{"formula": "3C-SiC", "sg": "F-43m", "case": "-3% uniaxial strain along [110]", "xc": "SevenNet-l3i5 (machine-learned potential)", "wavenumber of the lowest-lying optical phonon at the Brillouin zone centre (negative if imaginary) [cm⁻¹]": 702.2}
{"formula": "trigonal VTa2NbN4", "sg": "No. 156", "case": "at a pressure of 1.5 GPa", "xc": "GGA-PBE", "average volume per atom [A^3/atom]": 12.5}